Calculated properties

LiBa$_4$CuO$_{10}$C$_2$ (I-42m)
functional: r²SCAN
remark: signs depend on the cell's orientation
ionic contribution to the clamped EO tensor element r$_{41}$: -2.93 pm/V
ionic contribution to the clamped EO tensor element r$_{63}$: -0.51 pm/V

GdScBr$_6$ (gadolinium scandium bromide) (C2)
functional: r²SCAN+rVV10
vib. free energy (50 K): 20 meV/atom
vib. free energy (100 K): 13 meV/atom
vib. free energy (200 K): -17 meV/atom
vib. free energy (298 K): -57 meV/atom
vib. free energy (600 K): -226 meV/atom
vib. free energy (1000 K): -509 meV/atom

YAlO$_3$ (yttrium aluminum oxide) (Pmc2$_1$)
functional: r²SCAN
remark: signs depend on the cell's orientation
Pockels coefficient r$_{33}$: 2.18 pm/V
Pockels coefficient r$_{23}$: 1.52 pm/V
Pockels coefficient r$_{13}$: 1.27 pm/V
Pockels coefficient r$_{51}$: 0.86 pm/V
Pockels coefficient r$_{42}$: 0.38 pm/V

PbAlO$_4$B (Pnma)
functional: r²SCAN
rms vibrational amplitude of Pb in the a direction at 298 K: 0.087 Å
root-mean-square displacement of lead atoms along b at 298 K: 0.084 Å
root-mean-square displacement of lead along the c axis at 298 K: 0.069 Å
rms vibrational amplitude of Al in the a direction at 298 K: 0.079 Å
root-mean-square displacement of aluminum atoms along b at 298 K: 0.060 Å
root-mean-square displacement of aluminum along the c axis at 298 K: 0.070 Å